Calculated properties

Calculations on RaF2 [Fm-3m] with HSE yield a shear modulus (VRH average) of 22.57 GPa, a VRH Young's modulus of 59.23 GPa, a C11 of 81.57 GPa, a C12 of 37.97 GPa, a C44 of 23.10 GPa and a Poisson's ratio from the Hill-averaged bulk and shear moduli of 0.312.